Computed values

r²SCAN+rVV10 predicts that the etch step *Hf + *NH2 + HCl(g) + H2O(g) → *Hf-Cl + H2O(g) + NH3(g) (HCl turning NH2 into NH3, with H2O as the proton's relay) on aminated monoclinic-phase HfO$_2$(001) whose surface holds 3.8 bridging NH$_2$ and 3.8 bridging OH per nm² (1.06 nm² cell) (remark: the surface is metastable, as it has a lower form) has a Hf-Cl separation at the saddle point (bond formed in the reaction) of 3.09 Å, an O-H separation at the saddle point (bond formed in the reaction) of 1.37 Å, a N-H separation at the saddle point (bond formed in the reaction) of 1.93 Å, a r(Cl-H) at the TS, bond broken of 1.43 Å, a r(O-H) at the TS, bond broken of 0.99 Å and a N-Hf distance at the transition state, a bond that the reaction breaks, shorter of two of 2.24 Å.
r²SCAN+rVV10 predicts that the etch step (*O)2HfF2 + HCl(g) → (*O)HfClF2···*OH (HCl adding across the Hf-O back bond; once the site has reacted with 1 HF; Hf in place of the reacting Si atom; the site also has a dative bond to *OH) on α-cristobalite SiO$_2$(101) slab terminated by 4.9 single Si–OH groups per nm² of surface (1.63 nm² cell) has a Hf-Cl distance at the transition state (a bond that the reaction forms) of 2.74 Å, a O-H distance at the transition state (a bond that the reaction forms) of 1.38 Å, a scissile Cl–H bond length in the transition structure of 1.44 Å and a lower limit of the transition-state imaginary vibrational frequency of 368 1/cm.